Calculated properties

Task: estimate the PBE result for TlSe-type KInS2.
Answer: total magnetic moment per atom 0.0 μ_B/atom

Q: What does PBE give for K3CoO2 (P42/mnm, no. 136)?
A: The total magnetic moment per atom is 0.3 μ_B/atom.